| crystal | space group | case | method | remark | result | observed |
|---|---|---|---|---|---|---|
| SnS | I4/m | (100) surface, 11.1 Å film | HISS | - | calculated VBM–CBM gap 2.0 eV | bulk SnS (orthorhombic, Pnma): band gap 1.1 eV (approximate) |
| BeHg2Te3 | P3m1 | - | PET-OMat-S (machine-learned potential) | - | elastic tensor component C44 15.66 GPa; Hill-averaged Poisson ratio 0.322 | - |
| Lu3Pd4 | R-3 | neutral vacant Pd site (Vac_{Pd}) (site 3 of 3), 28-atom cell, Lu-rich | HSE06 | doubtful: it includes the strain energy of another functional's geometry | formation energy E_f 0.0 eV | - |
| MgTiTa | P4/nmm | (110) slab, 4.6 Å film | PET-MAD-S 1.6 (machine-learned potential) | - | surface energy σ 1.7 J/m² | - |
| Nb2Pt3S8Se2 | P-3m1 | As substituting for Se (As_{Se}), 1 in 6 | OFR2 | - | density of states N(E) averaged over approximately EF ± 0.4 eV 0.354 states/eV per atom | - |
| Pt2PdSn6 | P-3m1 | - | PBEsol | - | lowest optical-branch frequency at the BZ center (negative for an imaginary mode) 41.60 cm-1 | - |
| MoO2Cl2 | Pmc21 | sheet, 1 layer | HISS+SOC | - | electron affinity 5.9 eV | - |
| BeHg5Te6 | Cm | (010) slab, 13.5 Å film | r2SCAN | - | surface energy σ 0.1 J/m² | - |